Calculations on fluorine replacing oxygen (F(O)) in Sr2Sb2O2Se3 (C2/m) (at the defect's most favorable μ limit) with r²SCAN with HSE06 band edges (remark: By its imaginary polar vibration the perfect crystal would distort at 0 K, and these numbers are for the undistorted form) yield a ΔE_f(q = +1) with the Fermi energy at the VBM of 0.43 eV.

Calculations on niobium replacing molybdenum (Nb(Mo)) in MoO3 (Pna21) (at the defect's most favorable μ limit) with r²SCAN with HSE06 band edges yield a ΔE_f(q = +3) with the Fermi energy at the VBM of -2.05 eV, a ΔE_f(q = +2) with the Fermi energy at the VBM of -1.15 eV, a ΔE_f(q = 0) with the Fermi energy at the VBM of 2.18 eV and a ΔE_f(q = -1) with the Fermi energy at the VBM of 2.97 eV.

Calculations on strontium replacing molybdenum (Sr(Mo)) in 2H-MoS2 (at the defect's most favorable μ limit) with r²SCAN+rVV10 with HSE06 band edges yield a ΔE_f(q = -2) with the Fermi energy at the VBM of 7.30 eV.

Calculations on interstitial Zn in Mg3ZnO4 (P4/mmm) (in the growth that favours it most) with r²SCAN with HSE06 band edges (remark: further charges may be stable) yield a ΔE_f(q = +2) with the Fermi energy at the VBM of 0.67 eV.

Calculations on interstitial F in zinc-blende GeSi (F-43m) (in the growth that favours it most) with r²SCAN with HSE06 band edges yield a ΔE_f(q = +1) with the Fermi energy at the VBM of 2.08 eV.

Calculations on a native mercury interstitial (Hg(i)) in MgHg3Te4 (P-43m) (at the defect's most favorable μ limit) with r²SCAN+rVV10 with HSE06 band edges (remark: further charges may be stable) yield a ΔE_f(q = +2) with the Fermi energy at the VBM of -0.30 eV, a ΔE_f(q = +1) with the Fermi energy at the VBM of 0.46 eV and a ΔE_f(q = 0) with the Fermi energy at the VBM of 1.22 eV.

With r²SCAN with HSE06 band edges, we obtain for nitrogen replacing oxygen (N(O)) in perovskite CaSnO3 (defect on 8d at 0.2, 0.55, 0.7, under the growth conditions where it forms most easily) a ΔE_f(q = +2) with the Fermi energy at the VBM of 0.20 eV.

With r²SCAN with HSE06 band edges, we obtain for niobium replacing hafnium (Nb(Hf)) in Hf7ZrO16 (P1) (Wyck. 1a, frac. coords. 0.02 0.02 0.5, most defect-favoring growth limit) a ΔE_f(q = +1) with the Fermi energy at the VBM of -3.43 eV, a ΔE_f(q = 0) with the Fermi energy at the VBM of 0.54 eV and a ΔE_f(q = -1) with the Fermi energy at the VBM of 4.93 eV.

With r²SCAN with HSE06 band edges, we obtain for iron replacing magnesium (Fe(Mg)) in beta-MgMoO4 (Wyckoff position 4i (0.2, 0, 0.36), at the chemical potential limit that most favours the defect) a ΔE_f(q = +3) with the Fermi energy at the VBM of -3.05 eV and a ΔE_f(q = 0) with the Fermi energy at the VBM of 0.32 eV.

Calculations on hydrogen in an interstitial position (H(i)) in NaAgZnF4 (Imma) (at the defect's most favorable μ limit) with r²SCAN with HSE06 band edges yield a ΔE_f(q = +1) with the Fermi energy at the VBM of -0.46 eV.

Calculations on a native indium interstitial (In(i)) in Zn3In2Se6 (R3) (at the defect's most favorable μ limit) with r²SCAN+rVV10 with HSE06 band edges (remark: further charges may be stable) yield a ΔE_f(q = +3) with the Fermi energy at the VBM of -2.10 eV.

Calculations on tungsten replacing tantalum (W(Ta)) in M-type HoTaO4 (at the defect's most favorable μ limit) with r²SCAN with HSE06 band edges (remark: further charges may be stable) yield a ΔE_f(q = +1) with the Fermi energy at the VBM of -3.54 eV, a ΔE_f(q = 0) with the Fermi energy at the VBM of 0.45 eV, a ΔE_f(q = -1) with the Fermi energy at the VBM of 5.16 eV and a ΔE_f(q = -2) with the Fermi energy at the VBM of 10.66 eV.

With r²SCAN with HSE06 band edges, we obtain for a native gallium interstitial (Ga(i)) in orthorhombic AgGaS2 (at the defect's most favorable μ limit) a ΔE_f(q = +3) with the Fermi energy at the VBM of -0.86 eV and a ΔE_f(q = +2) with the Fermi energy at the VBM of 0.21 eV.

Calculations on a platinum antisite on the magnesium site (Pt(Mg)) in double perovskite La2MgPtO6 (at the defect's most favorable μ limit) with r²SCAN with HSE06 band edges yield a ΔE_f(q = +1) with the Fermi energy at the VBM of 0.18 eV.

With r²SCAN with HSE06 band edges, we obtain for vanadium replacing terbium in Tb3ONSe2 (C2/m) (Wyckoff position 4i (0.39, 0, 0.06), at the chemical potential limit that most favours the defect) (remark: further charges may be stable) a ΔE_f(q = +2) with the Fermi energy at the VBM of -0.61 eV and a ΔE_f(q = +1) with the Fermi energy at the VBM of 0.65 eV.

Calculations on a tellurium antisite on the vanadium site (Te(V)) in V2Te2O9 (P21/c) (Wyckoff site 4e at -0.0, 0.25, 0.04, growth conditions giving the lowest defect formation energy) with r²SCAN with HSE06 band edges yield a ΔE_f(q = +1) with the Fermi energy at the VBM of -1.00 eV, a ΔE_f(q = 0) with the Fermi energy at the VBM of 1.34 eV and a ΔE_f(q = -1) with the Fermi energy at the VBM of 3.85 eV.